DFT results

- C$_6$H$_6$Br$_2$Cl$_2$CuN$_4$ in No. 15: HSE06 hybrid DFT theoretical lowest direct bandgap 2.71 eV
- Ca4GeS5 in I4: HSE06 hybrid DFT theoretical lowest direct bandgap 3.36 eV, theoretical band-gap energy (incl. SOC) 2.93 eV
- Cl1 Cs4 P1 in No. 166: HSE06 hybrid DFT theoretical lowest direct bandgap 0.91 eV, theoretical band-gap energy (incl. SOC) 0.49 eV
- RbNiScF6 in Imma: HSE06 hybrid DFT theoretical lowest direct bandgap 6.11 eV